At the harmonic transition-state theory on RPBE//rev-vdW-DF2 level, the elementary step MoO2Cl2* + Si* ⟶ MoO2Cl* + SiCl* on Si-precovered Mo(110) at 10.7 Si per nm² (lateral cell area: 1.12 nm²) (remark: an adsorbed state may be short-lived; the surface itself rearranges; may be too fast, as any rise to the separated fragments isn't counted) shows a log10 of the forward rate coefficient in s⁻¹ per surface site at 200 °C, for unit coverages of the reactants of 4.2, a log10 of the forward rate coefficient in s⁻¹ per surface site at 300 °C, for unit coverages of the reactants of 5.7 and a log10 of the forward rate coefficient in s⁻¹ per surface site at 400 °C, for unit coverages of the reactants of 6.8.
According to harmonic transition-state theory on optB88-vdW//rev-vdW-DF2, the reaction (Cp)* + O* → cyclo[CCHCHCHCH]* + OH* on Ru(10-11) (remark: the same calculation in rev-vdW-DF2 missed its lab check on barriers) has a log10 of the forward rate coefficient in s⁻¹ per surface site at 200 °C, for unit coverages of the reactants of -1.4, a log10 of the forward rate coefficient in s⁻¹ per surface site at 300 °C, for unit coverages of the reactants of 1.2, a log10 of the forward rate coefficient in s⁻¹ per surface site at 400 °C, for unit coverages of the reactants of 3.0 and a base-10 logarithm of the per-site reverse rate constant in s⁻¹ at 300 °C and unit coverages of 6.2.